Calculated properties

1. potassium cuprate(III) (KCuO2) [Cmcm]: r2SCAN net magnetization 0.00 Bohr magnetons per atom
2. CsBiF6 [P3m1]: PBE0 net magnetization 0.00 Bohr magnetons per atom
3. LaGaI [P-3m1]: r2SCAN+rVV10 net magnetization 0.00 Bohr magnetons per atom
4. NaCl-type ytterbium monoxide: HSE06 net magnetization 0.00 Bohr magnetons per atom
5. GdOsB2 [Pnma]: PBE net magnetization 1.70 Bohr magnetons per atom
6. Rb2Tl4O7 [P-31m]: r2SCAN net magnetization 0.00 Bohr magnetons per atom
7. V4CoOsBe2 [Pm]: r2SCAN net magnetization 0.00 Bohr magnetons per atom
8. Mo3P5 [P-6m2]: r2SCAN net magnetization 0.00 Bohr magnetons per atom